compound, space group, system, method, surface energy [J/m²]
Ta2TiGe2Si4, C222, "(001) surface, 6.7 Å film", PBE, 2.39